With r²SCAN, we obtain for Ta3W5 (space group Im-3m) an electron-phonon coupling strength λ of 0.197 and an electron mean free path (EMFP) at room temperature of 22.28 nm.

With r²SCAN, we obtain for Ta2Ru2RhCo3 (space group C2/m) an electron-phonon coupling strength λ of 0.374 and an electron mean free path (EMFP) at room temperature of 6.486 nm.